AuSbSn [P3m1, No. 156] was studied in WC, where its density of states within about 0.2 eV of the Fermi energy equals 0.443 states/eV per atom and its average vF equals 11.10 10⁵ m/s.
Within r2SCAN+rVV10, Au2B2CLa [I4/mmm, No. 139] is found to have a density of states within about 0.2 eV of the Fermi energy of 0.256 states/eV per atom.
Within BEEF-vdW, Au2ZnSnTe4 [I-42m] (on the lattice of Ag2ZnSnTe4) is found to have a density of states within about 0.2 eV of the Fermi energy of 0.240 states/eV per atom.
Within MS1, CdCu2PbS2Se2 [Fmm2, No. 42] is found to have a density of states within about 0.2 eV of the Fermi energy of 0.214 states/eV per atom.
L21 Au2InY was studied in LDA, where its density of states within about 0.2 eV of the Fermi energy equals 0.391 states/eV per atom and its average vF equals 8.505 10⁵ m/s.
Within LDA, L12 Cu3Pd [Pm-3m, No. 221] is found to have a density of states within about 0.2 eV of the Fermi energy of 0.363 states/eV per atom and a ΔE relative to I4/mmm of -8.59 meV/atom.
epsilon1-Cu3Ge [Pmmn, No. 59] (+1.5% equibiaxial strain in (001)) was studied in HSE06, where its density of states within about 0.2 eV of the Fermi energy equals 0.195 states/eV per atom and its average in-plane normal stress (+ tensile, − compressive) equals 2.607 GPa.
Within LDA, AgAl2Ru3Ti2 [P4/mmm, No. 123] is found to have a density of states within about 0.2 eV of the Fermi energy of 0.256 states/eV per atom.